Simulation summary

- AlH2(N(CH3)2)/NiAl(100) (Al-terminated): rev-vdW-DF2 change in zero-point energy upon adsorption 0.08 eV, net atoms-in-molecules (AIM) charge of the adsorbate -1.46 e, work function change upon adsorption at one adsorbate per 1.0 nm² -0.51 eV, largest harmonic frequency of the adsorbed species 3026 cm⁻¹
- cyclo[CH(SiH3)CHCHCHCH] on the Ni/Si-terminated NiSi (010) facet (axis convention b < a < c): rev-vdW-DF2 change in zero-point energy upon adsorption 0 eV, net atoms-in-molecules (AIM) charge of the adsorbate -1.24 e, work function change upon adsorption at one adsorbate per 1.16 nm² -0.69 eV, largest harmonic frequency of the adsorbed species 3106 cm⁻¹